Calculated properties

crystal & theory & remark & bond cleavage energy at 0 K [eV] \\
\hline
HNO → NH + O (gas phase) & B2GP-PLYP-D3(BJ)//ωB97X-D3(BJ) & not checked against measurements & 4.86 \\